First-principles data

Ge_In defect near the interface between amorphous HfO$_2$ and the amorphous In$_3$GaZn$_2$O$_8$ beneath it (3.3 Å into the amorphous In3GaZn2O8 from interface 1) was studied in DFT-r2SCAN (remark: one site in one model; shallow levels aren't counted), where its stable charge state q for any E$_F$ in the a-In$_3$GaZn$_2$O$_8$ gap equals 1 e. Sn on In's site near the interface of amorphous Al2O3 on amorphous In3GaZn2O8 (0.0 Å into the amorphous Al2O3 from interface 1) was studied in HISS (remark: one site in one model; shallow levels aren't counted), where its stable charge state q for any E$_F$ in the a-In$_3$GaZn$_2$O$_8$ gap equals 1 e.